Cd2InNaS4 (Cm) / DFT (PBEsol) / onset energy of strong light absorption (abs. coeff. 10/μm): 2.745 eV / R(589 nm): 20.16 % / refractive index at 589 nm: 2.606 / extinction coefficient κ (λ = 589 nm): 0.229 / refractive index at 193 nm: 2.149 / extinction coefficient κ (λ = 193 nm): 1.589
AcLi2NaP2 (P-3m1), +1.6% strain along [0001], no Poisson relaxation / HSE12 / onset energy of strong light absorption (abs. coeff. 10/μm): 2.287 eV / R(589 nm): 30.71 % / refractive index at 589 nm: 3.481 / extinction coefficient κ (λ = 589 nm): 0.131 / refractive index at 193 nm: 2.155 / extinction coefficient κ (λ = 193 nm): 2.642
PbTe (P63/mmc), under uniaxial strain of -2% in the [0001] direction / TASK / onset energy of strong light absorption (abs. coeff. 10/μm): 2.297 eV / R(589 nm): 42.47 % / refractive index at 589 nm: 4.737 / extinction coefficient κ (λ = 589 nm): 0.143 / refractive index at 193 nm: 0.759 / extinction coefficient κ (λ = 193 nm): 2.191 [lab value: unstrained PbTe (Fm-3m): refractive index 5.63 (high-frequency optical limit)]
CuLaSe2 (P63/mmc) / r2SCAN meta-GGA / onset energy of strong light absorption (abs. coeff. 10/μm): 2.692 eV / R(589 nm): 20.62 % / refractive index at 589 nm: 2.664 / extinction coefficient κ (λ = 589 nm): 0.000 / refractive index at 193 nm: 1.513 / extinction coefficient κ (λ = 193 nm): 1.774
Ca3Ga3O14Sn2V (P321) / r2SCAN meta-GGA / onset energy of strong light absorption (abs. coeff. 10/μm): 2.591 eV / R(589 nm): 16.95 % / refractive index at 589 nm: 2.397 / refractive index at 193 nm: 1.849 / extinction coefficient κ (λ = 193 nm): 0.703
Br2H2OSZr2 (Pm), +3.6% [100]/[010] shear strain / rev-vdW-DF2 / onset energy of strong light absorption (abs. coeff. 10/μm): 2.600 eV / R(589 nm): 25.48 % / refractive index at 589 nm: 3.038 / extinction coefficient κ (λ = 589 nm): 0.000 / refractive index at 193 nm: 1.764 / extinction coefficient κ (λ = 193 nm): 1.912
α-O2Se / MGGAC / onset energy of strong light absorption (abs. coeff. 10/μm): 4.727 eV / R(589 nm): 11.89 % / refractive index at 589 nm: 2.053 / extinction coefficient κ (λ = 589 nm): 0.000 / refractive index at 193 nm: 1.960 / extinction coefficient κ (λ = 193 nm): 1.338 [lab value: refractive index 1.76 (at 589 nm)]
BrH4K5 (R-3m) / HSE06 hybrid DFT / onset energy of strong light absorption (abs. coeff. 10/μm): 4.678 eV / R(589 nm): 5.721 % / refractive index at 589 nm: 1.629 / extinction coefficient κ (λ = 589 nm): 0.000 / refractive index at 193 nm: 1.643 / extinction coefficient κ (λ = 193 nm): 1.056
AgGaO8SSe (C2/m), C2/m configuration, 0% heteroatomic pairs / HSE06 hybrid DFT / onset energy of strong light absorption (abs. coeff. 10/μm): 6.391 eV / R(589 nm): 7.192 % / refractive index at 589 nm: 1.733 / extinction coefficient κ (λ = 589 nm): 0.000 / refractive index at 193 nm: 2.010 / extinction coefficient κ (λ = 193 nm): 0.158
BiCsHIn (P3m1), -2% equibiaxial strain in (0001) / DFT (PBEsol) / onset energy of strong light absorption (abs. coeff. 10/μm): 1.647 eV / R(589 nm): 36.99 % / refractive index at 589 nm: 3.855 / extinction coefficient κ (λ = 589 nm): 0.949 / refractive index at 193 nm: 0.603 / extinction coefficient κ (λ = 193 nm): 1.441
CdMgSe3Zn (P63mc), P = 3 GPa / HSE06 hybrid DFT / onset energy of strong light absorption (abs. coeff. 10/μm): 3.879 eV / R(589 nm): 17.11 % / refractive index at 589 nm: 2.411 / extinction coefficient κ (λ = 589 nm): 0.001 / refractive index at 193 nm: 2.467 / extinction coefficient κ (λ = 193 nm): 1.543
Sr2OTe (P4/nmm), at 8 GPa / B3LYP / onset energy of strong light absorption (abs. coeff. 10/μm): 4.279 eV / R(589 nm): 14.69 % / refractive index at 589 nm: 2.243 / extinction coefficient κ (λ = 589 nm): 0.000 / refractive index at 193 nm: 2.487 / extinction coefficient κ (λ = 193 nm): 1.266
InO3Sn (P-31m), -2.4% equibiaxial strain in (0001) / mTASK / onset energy of strong light absorption (abs. coeff. 10/μm): 3.879 eV / R(589 nm): 9.759 % / refractive index at 589 nm: 1.909 / extinction coefficient κ (λ = 589 nm): 0.000 / refractive index at 193 nm: 1.896 / extinction coefficient κ (λ = 193 nm): 0.602
Al2Cl2SSe (Pm), under uniaxial strain of -1.2% in the [010] direction / TASK / onset energy of strong light absorption (abs. coeff. 10/μm): 6.266 eV / R(589 nm): 8.984 % / refractive index at 589 nm: 1.856 / extinction coefficient κ (λ = 589 nm): 0.000 / refractive index at 193 nm: 2.545 / extinction coefficient κ (λ = 193 nm): 0.175
ilmenite-type CaO3Sn / BEEF-vdW / onset energy of strong light absorption (abs. coeff. 10/μm): 4.211 eV / R(589 nm): 11.27 % / refractive index at 589 nm: 2.010 / extinction coefficient κ (λ = 589 nm): 0.000 / refractive index at 193 nm: 2.276 / extinction coefficient κ (λ = 193 nm): 0.476
Sn3PbO8 (Pm), -2% biaxial strain in the (001) plane / HSE06 hybrid DFT / onset energy of strong light absorption (abs. coeff. 10/μm): 3.356 eV / R(589 nm): 14.36 % / refractive index at 589 nm: 2.220 / extinction coefficient κ (λ = 589 nm): 0.003 / refractive index at 193 nm: 2.097 / extinction coefficient κ (λ = 193 nm): 0.628
Bi2O2S (Pnnm) / r2SCAN meta-GGA (remark: doubtful: the cell's symmetry or starting geometry may have kept it from a lower structure) / onset energy of strong light absorption (abs. coeff. 10/μm): 2.291 eV / R(589 nm): 34.19 % / refractive index at 589 nm: 3.813 / extinction coefficient κ (λ = 589 nm): 0.106 / refractive index at 193 nm: 1.348 / extinction coefficient κ (λ = 193 nm): 2.278
BaBi2HfO6 (R3) / DFT (PBEsol) / onset energy of strong light absorption (abs. coeff. 10/μm): 3.078 eV / R(589 nm): 21.14 % / refractive index at 589 nm: 2.702 / extinction coefficient κ (λ = 589 nm): 0.000 / refractive index at 193 nm: 1.861 / extinction coefficient κ (λ = 193 nm): 1.637
γ-O2Te (P212121), under uniaxial strain of -1% in the [001] direction / HSE06 hybrid DFT / onset energy of strong light absorption (abs. coeff. 10/μm): 4.676 eV / R(589 nm): 11.78 % / refractive index at 589 nm: 2.045 / extinction coefficient κ (λ = 589 nm): 0.000 / refractive index at 193 nm: 2.152 / extinction coefficient κ (λ = 193 nm): 0.966 [lab value: unstrained O2Te (P41212): refractive index 2.27 (at 633 nm)]
Al7As2N3Sb2 (P1), same cell size and shape as Ga7N3Sb2As2 / DFT (PBEsol) / onset energy of strong light absorption (abs. coeff. 10/μm): 1.521 eV / R(589 nm): 41.69 % / refractive index at 589 nm: 4.282 / extinction coefficient κ (λ = 589 nm): 1.213 / refractive index at 193 nm: 1.502 / extinction coefficient κ (λ = 193 nm): 2.308
Cs3FS (Pm-3m), same cell size and shape as Rb3SF / HSE06 hybrid DFT / onset energy of strong light absorption (abs. coeff. 10/μm): 3.891 eV / R(589 nm): 10.62 % / refractive index at 589 nm: 1.966 / extinction coefficient κ (λ = 589 nm): 0.000 / refractive index at 193 nm: 1.320 / extinction coefficient κ (λ = 193 nm): 0.730
double perovskite AlO6Sr2Ta (Fm-3m) / DD-r2SCANH / onset energy of strong light absorption (abs. coeff. 10/μm): 6.795 eV / R(589 nm): 10.11 % / refractive index at 589 nm: 1.932 / extinction coefficient κ (λ = 589 nm): 0.000 / refractive index at 193 nm: 2.463 / extinction coefficient κ (λ = 193 nm): 0.023
AlCs3F6 (I4/mmm) / DFT (PBEsol) / onset energy of strong light absorption (abs. coeff. 10/μm): 7.290 eV / R(589 nm): 5.033 % / refractive index at 589 nm: 1.578 / extinction coefficient κ (λ = 589 nm): 0.000 / refractive index at 193 nm: 1.813 / extinction coefficient κ (λ = 193 nm): 0.040
InNbO4 (C2/c) / HSE06 hybrid DFT / onset energy of strong light absorption (abs. coeff. 10/μm): 5.062 eV / R(589 nm): 14.08 % / refractive index at 589 nm: 2.201 / extinction coefficient κ (λ = 589 nm): 0.000 / refractive index at 193 nm: 2.548 / extinction coefficient κ (λ = 193 nm): 1.262
As2Ba3S8 (P-3m1) / HSE06 hybrid DFT / onset energy of strong light absorption (abs. coeff. 10/μm): 3.971 eV / R(589 nm): 16.32 % / refractive index at 589 nm: 2.356 / extinction coefficient κ (λ = 589 nm): 0.000 / refractive index at 193 nm: 2.893 / extinction coefficient κ (λ = 193 nm): 1.276
GaN3SiSn (Cc) / DFT (PBEsol) / onset energy of strong light absorption (abs. coeff. 10/μm): 2.279 eV / R(589 nm): 31.47 % / refractive index at 589 nm: 3.545 / extinction coefficient κ (λ = 589 nm): 0.187 / refractive index at 193 nm: 2.148 / extinction coefficient κ (λ = 193 nm): 1.521
Ag2BeGeS4 (I-4) / HSE06 hybrid DFT / onset energy of strong light absorption (abs. coeff. 10/μm): 3.525 eV / R(589 nm): 18.37 % / refractive index at 589 nm: 2.500 / refractive index at 193 nm: 2.607 / extinction coefficient κ (λ = 193 nm): 1.401
HfGeO4 (Cmmm), -3.6% biaxial strain in the (100) plane / r2SCAN meta-GGA / onset energy of strong light absorption (abs. coeff. 10/μm): 5.664 eV / R(589 nm): 12.32 % / refractive index at 589 nm: 2.082 / extinction coefficient κ (λ = 589 nm): 0.000 / extinction coefficient κ (λ = 193 nm): 0.456
CuSSbSi (R3m) / PBE0 / onset energy of strong light absorption (abs. coeff. 10/μm): 2.874 eV / R(589 nm): 28.58 % / refractive index at 589 nm: 3.298 / extinction coefficient κ (λ = 589 nm): 0.000 / refractive index at 193 nm: 2.017 / extinction coefficient κ (λ = 193 nm): 1.866
pyrochlore Lu2O7Pt2 / HSE06 hybrid DFT / onset energy of strong light absorption (abs. coeff. 10/μm): 4.511 eV / R(589 nm): 17.76 % / refractive index at 589 nm: 2.457 / extinction coefficient κ (λ = 589 nm): 0.000 / refractive index at 193 nm: 1.839 / extinction coefficient κ (λ = 193 nm): 1.500
Bi2AlS4I (C2/m), -2% biaxial strain in the (001) plane / r2SCAN meta-GGA / onset energy of strong light absorption (abs. coeff. 10/μm): 2.676 eV / R(589 nm): 30.93 % / refractive index at 589 nm: 3.504 / extinction coefficient κ (λ = 589 nm): 0.074 / refractive index at 193 nm: 1.355 / extinction coefficient κ (λ = 193 nm): 1.442
Cs3FH2 (Immm) / GW (G₀W₀@PBEsol) / onset energy of strong light absorption (abs. coeff. 10/μm): 5.343 eV / R(589 nm): 5.317 % / refractive index at 589 nm: 1.599 / extinction coefficient κ (λ = 589 nm): 0.000 / refractive index at 193 nm: 1.667 / extinction coefficient κ (λ = 193 nm): 0.457